r²SCAN+rVV10 gives the reaction Ge-O + HCl → Ge-Cl + H-O of one molecule with one Ge-O bond in vitreous GeO<sub>2</sub> (at the TS for cleavage of one typical Ge–O bond (length 1.74 Å, Ge–O–Ge angle 127°, Ge center bound to 4 O, departing O to 2 Ge)) (remark: a learned potential made the glass; other bonds change too; the attacked bond doesn't fully break; a higher saddle may lie on the way) a separation between the Ge under attack and the departing O of 1.95 angstrom, an interatomic distance from the attacked Ge center to the Cl of the reacting molecule of 2.49 angstrom, an interatomic distance between the reacting molecule's Cl and the migrating H of 2.55 angstrom and an interatomic distance between the departing O and the migrating H of 0.99 angstrom.